Calculations on La6NiOs2Br3 (space group C2/m) with r2SCAN+rVV10 yield a calculated energy gap of 0.00 eV.
With HSE06, we obtain for Cs2LiAgF6 (cesium lithium silver fluoride) (space group P-3m1) a calculated energy gap of 2.98 eV.
With r2SCAN+rVV10, we obtain for C5H8N6OS2 (space group P-1) a calculated energy gap of 2.27 eV.
Calculations on PbCl2-type BaBrCl with HSE06 yield a calculated energy gap of 5.61 eV.